{"compound": "MgHg4Te5", "space_group": "I-4", "system": "temperature: 300", "method": "Boltzmann equation in the hybrid HSE06", "directionally averaged HSE06 κ_L at room temperature [W m-1 K-1]": 0.956, "κ_L along the lowest-κ direction at room temperature (HSE06, BTE) [W m-1 K-1]": 0.88, "ratio of maximum to minimum directional lattice thermal conductivity at room temperature from the Boltzmann transport equation with HSE06": 1.12, "mean frequency-normalised phonon linewidth at room temperature from HSE06 Boltzmann transport [%]": 6.62, "HSE06 BTE fraction of phonon thermal conductivity arising from intermode tunneling at room temperature [%]": 9.20}